Task: estimate the PBE result for Hg4Se3S in No. 215.
Answer: energy of mixing ΔE_mix (reference states: HgS and HgSe, both in space group F-43m) 3.585 meV per atom